amorphous multicomponent oxide with In, Ga and Zn cations in a mole ratio of 10:1:1, O atom (bonded to 4 In at 2.07 to 2.41 Å), defect-free quenched configuration #4 | HSE06 on r2SCAN geometries (remark: such values missed their lab check; a learned potential made the glass) | ¹⁷O quadrupole coupling C_Q (eQV_zz/h) -1.56 MHz
gallium monoarsenide (GaAs), P substitutional on Ga, defect charge of +2 | PBEsol (partly with r2SCAN force constants) + T-matrix (remark: not checked against measurements; the defect's scattering is probably a little low; a weak resonance can come from the cell's size) | frequency of resonant phonon scattering 3.2 THz
single Pt atom on freestanding 1T-PtSe<sub>2</sub> monolayer with one Se vacancy in the top Se layer, at the first-order saddle point of the penetration path | r2SCAN+rVV10 | distortion energy of the sheet 2.64 eV
Pt adatom on freestanding perfect graphene, biaxially stretched by 2% | rev-vdW-DF2 on r2SCAN+rVV10 geometries (remark: the same calculation in r2SCAN+rVV10 missed its lab check) | E<sub>sheet</sub> + E<sub>free</sub> atom − E<sub>sheet</sub>+atom at the most stable site 1.97 eV | E<sub>TS</sub> − E<sub>free</sub> atom for penetration through the sheet 6.71 eV